Calculated properties

InNbO3 (P4mm) / r2SCAN+rVV10 / bulk modulus B0 55 GPa
Ho2AlGe2 (Immm) / r2SCAN meta-GGA / formation enthalpy -0.82 eV atom⁻¹
orthorhombic Zn4In(021) (No. 63) / r2SCAN meta-GGA (remark: perhaps lowered by a distortion) / E_surf 0.58 J/m^2
tetragonal Ir2ZrAl(211) (No. 123) / r2SCAN meta-GGA / E_surf 2.00 J/m^2
KTi4GeO2Te2 (P4mm) / r2SCAN meta-GGA / bulk modulus B0 54 GPa
orthorhombic antiperovskite Ca3SiO (No. 62) / r2SCAN meta-GGA / mass per unit volume 2.63 g/cc / energy above the lowest-energy combination of other phases -26 meV/atom / cohesive energy per atom 4.39 eV atom⁻¹
K3Hg6Cd2VS12 (I222) / r2SCAN+rVV10 / magnetic moment 0.00 μB per atom
tetragonal Ta7BS2 (No. 139) / r2SCAN+rVV10 / formation enthalpy -0.49 eV atom⁻¹
rhombohedral CsZr4N5 (No. 160) / r2SCAN+rVV10 / mass per unit volume 6.72 g/cc / energy above the lowest-energy combination of other phases 15 meV/atom / cohesive energy per atom 6.57 eV atom⁻¹ / D(EF) 0.06 per eV per atom
triclinic EuAg7TiV7O8F32 (No. 1) / r2SCAN meta-GGA / V/N 13.1 A^3/atom
orthorhombic CsAsS6 (No. 31) / a learned potential, on slabs that it relaxed and DFT didn't / mean surface energy γ of the equilibrium morphology (slabs relaxed by ML force field, not by DFT) 0.17 J/m^2 / relative area of the predominant {hkl} family on the equilibrium crystal shape (ECS), from MLIP-optimized slabs without DFT reoptimization 26 % / flatness of the Wulff polyhedron based on surface slabs relaxed only with a machine-learned force field 1.05 / Wulff shape elongation (MLIP-relaxed slabs, no DFT relaxation) 1.18 / Wulff shape sphericity (MLIP-relaxed slabs, no DFT relaxation) 0.93
hexagonal Ag2Cd3Al (No. 194) / r2SCAN+rVV10 / bulk modulus B0 83 GPa
tetragonal Ra4BaO5 (No. 87) / r2SCAN+rVV10 / V/N 22.7 A^3/atom
hexagonal WMo2C3 (No. 189) / r2SCAN meta-GGA / formation enthalpy -0.16 eV atom⁻¹
triclinic MnGaO3 (No. 2) / HSE06 hybrid DFT / energy above the lowest-energy combination of other phases 0 meV/atom
orthorhombic KNaSnS3 (No. 62) / r2SCAN meta-GGA / magnetic moment 0.00 μB per atom
orthorhombic Cu2NiGe(201) (No. 59) / the study of adsorption in HSE06 (starting from r2SCAN's structures) / HSE06 adsorption energy of H -0.59 eV
SiO2 (C2/m) / r2SCAN+rVV10 / formation enthalpy -3.02 eV atom⁻¹; vs measured: SiO2 (low quartz (α-quartz), P3121): formation enthalpy = -910.9 kJ/mol (298 K)
tetragonal Ni6PdSi(112) (No. 123), slab: large / learned potential, on a structure that it relaxed and DFT didn't / H2O adsorption energy E_ads by machine-learned force field (MLFF-optimised geometry, not re-optimised with DFT) -0.46 eV / NH3 adsorption energy E_ads by machine-learned force field (MLFF-optimised geometry, not re-optimised with DFT) -0.99 eV / MLIP adsorption energy difference (H2O minus NH3) on an MLIP-relaxed structure without DFT relaxation 0.53 eV
CrNbN (P4/nmm) / r2SCAN meta-GGA / shear modulus of elasticity 164 GPa / E-modulus 397 GPa
triclinic Nd2(C2H10N2)(SO4)4 (No. 2) / HSE06 hybrid DFT (remark: 4f levels left out) / calculated electronic band gap 7.65 eV
hexagonal Ti3W2Si3C (No. 193) / r2SCAN meta-GGA / mass per unit volume 8.27 g/cc / energy above the lowest-energy combination of other phases -22 meV/atom / cohesive energy per atom 6.41 eV atom⁻¹ / D(EF) 0.55 per eV per atom
monoclinic In2SiO5 (No. 15) / r2SCAN for the defects, against the other code's G0W0 band edges / p-type Fermi-level pinning energy relative to the G₀W₀ valence band maximum 1.68 eV / n-type doping limit below the G0W0 CBM -1.18 eV
cubic Sr3LaO4 (No. 221) / r2SCAN+rVV10 / mass per unit volume 5.75 g/cc / energy above the lowest-energy combination of other phases 55 meV/atom / cohesive energy per atom 5.70 eV atom⁻¹ / D(EF) 0.21 per eV per atom